Computed values

formula & space group & system & method & frequency of the lowest Γ-point optical mode (negative values denote imaginary frequencies) [cm⁻¹] \\
\hline
Y$_{2}$TaNbO$_{8}$ & C2 & -0.75% uniaxial strain along [001] & PBEsol & 125.7 \\
Sn$_{2}$GeSeTe$_{2}$ & P3m1 & - & PBEsol & 43.43 \\
HgZnTe2 & P3m1 & - & PBEsol & 22.09 \\
In$_{2}$Ga$_{3}$AlP$_{6}$ & Cm & - & PET-OMAD-S (machine-learned potential) & 52.96 \\
GeSi$_{3}$ & P2/m & -2.4% biaxial strain in the (100) plane & SevenNet-0 (machine-learned potential) & 103.4 \\
BN (boron nitride) & P$\bar{6}$m2 & - & r2SCAN+rVV10 & 54.98 \\
YHF & F$\bar{4}$3m & at 4 GPa & PBE & 309.5 \\
Ir$_{2}$CoNi$_{5}$Si$_{8}$ & Pm & - & MACE-MPA-0 (machine-learned potential) & 77.31 \\